DFT results

| formula | system | method | remark | log10 of the forward rate constant in s⁻¹ (200 °C) | log10 of the forward rate constant in s⁻¹ (300 °C) | log10 of the forward rate constant in s⁻¹ (400 °C) | log10 of the reaction probability per collision from the gas (300 °C, if the layer doesn't block it) |
|---|---|---|---|---|---|---|---|
| reaction Rh(CH2CHCHCH2)(Cp)* → Rh(CH2CHCCH2)(Cp)* + H* on Rh(211) precovered with 11.2 H per nm² | A = 1.78 nm² | harmonic transition-state theory on r²SCAN+rVV10//rev-vdW-DF2 | the same calculation in rev-vdW-DF2 missed its lab check on clean surfaces' barriers; the slab's lower magnetic state isn't used; may be too fast, as any rise to the separated fragments isn't counted | 8.8 | 9.6 | 10.2 | 0.0 |